r2SCAN predicts that a neutral Ti-on-W antisite (Ti_W) in WTiZr3Si3 (P-6c2, hexagonal) (32-atom supercell, referenced to the pure elements) has an energy of formation of -1.1 eV.
r2SCAN gives a neutral vacant Zr site (Va_Zr) in ZrHf2C3 (P-3m1, trigonal) (36-atom supercell, referenced to the pure elements) an energy of formation of 9.8 eV.
rVV10 predicts that the neutral H interstitial (H_i) in PdTe4 (P-1, triclinic) (30-atom supercell, Pd-rich conditions) has an energy of formation of 0.6 eV.
PBEsol predicts that a neutral Pb-on-Sn antisite (Pb_Sn) in SnPbMg2Se4 (Pmm2, orthorhombic) (32-atom supercell, referenced to the pure elements) has an energy of formation of -0.2 eV.
MS1 gives a neutral Pd-on-Pt antisite (Pd_Pt) (site 4 of 5) in GaPd3Pt12 (P4/mmm, tetragonal) (32-atom supercell, referenced to the pure elements) (remark: doubtful: it includes the strain energy of another functional's geometry) an energy of formation of 0.0 eV.
r2SCAN predicts that a neutral Zr-on-Zn antisite (Zr_Zn) in Zn2Cu9Zr (C2/m, monoclinic) (36-atom supercell, referenced to the pure elements) has an energy of formation of -1.1 eV.
PET-OMat-S+D3(BJ) (machine-learned potential) gives a neutral vacant Pb site (Va_Pb) (site 2 of 2) in Pb2Cd2RbCs3 (Pm, monoclinic) (32-atom supercell, referenced to the pure elements) an energy of formation of 1.2 eV.
r2SCAN+rVV10 predicts that a neutral Ir-on-Si antisite in Ir3NiSi2 (P-4m2) (24-atom cell, from the pure elements) has an energy of formation of 3.7 eV.